ZnMg2O3 (P3m1), -1.6% biaxial strain in the (0001) plane by DFT (LDA) → m_e* 0.33 m_0
SnZnO2 (P4mm) by vdW-DF-cx → orientationally averaged effective hole mass (harmonic average) 0.746 m_0
MgKAs (P4/nmm) by GW (G₀W₀@LDA) → calculated minimum direct band gap 1.696 eV
MnMgTe2 (Cm), +2.25% uniaxial strain along [001], other dimensions held by DFT-PBEsol → mean nearest-neighbor separation 2.718 Å, minimum first-shell coordination distance d_min of Te 2.695 Å, distance from tellurium to the furthest atom in its first coordination sphere 2.834 Å
GaAlO3 (Cm), +2.25% biaxial strain in the (001) plane, other dimensions held by DFT-PBEsol → mean nearest-neighbor separation 1.846 Å, minimum first-shell coordination distance d_min of Al 1.790 Å, distance from aluminum to the furthest atom in its first coordination sphere 2.046 Å
zinc-blende iron(II) oxide (F-43m) by DFT (LDA) (remark: not the ground state) → total magnetic moment per atom 1.91 μB per atom
PbBa2As2 (Cmc2_1), on the lattice of Ba2CdAs2 by DFT-PBEsol → mean nearest-neighbor separation 2.954 Å, average distance from the Pb site to its 4 nearest neighbors 2.891 Å
NbV3Li2O8 (R-3m) by DFT-PBE → volumetric mass density 4.311 g/cc, mean nearest-neighbor separation 1.974 Å, lattice constant a 5.905 Å, unit cell dimension c 14.83 Å, average distance from the V site to its 6 nearest neighbors 2.026 Å